First-principles data

compound  symmetry  theory  energy of mixing from Ge3Si and Sn3Si in the P-4m2 structure [meV/atom]
SnGe₂Si  I2₁2₁2₁  DFT-r2SCAN  23.53